compound	system	method	remark	quadrupole coupling C_Q of ¹⁷O [MHz]	field-gradient asymmetry η
a-InGaO (In:Ga = 1:5)	O atom (bonded to 1 In and 2 Ga; 3.43 Å from the defect) at interstitial H (charge +1; as a hydroxyl; nearest metals Ga at 2.3 Å, Ga at 2.5 Å, Ga at 2.5 Å, Ga at 2.7 Å and Ga at 3.2 Å)	DFT-r2SCAN	such values missed their lab check; a learned potential made the glass	5.80	0.46
amorphous Ga-Zn oxide (Ga:Zn = 1:1)	O atom (bonded to 1 Ga and 2 Zn; 3.58 Å from the defect) at an O vacancy (charge 0; the missing O was bonded to 2 Ga and 1 Zn; nearest metals Ga at 1.7 Å, Zn at 1.9 Å, Ga at 2.9 Å, Ga at 3.0 Å and Ga at 3.6 Å)	DFT-r2SCAN	such values missed their lab check; a learned potential made the glass; includes a lasting rearrangement of the glass	5.16	0.26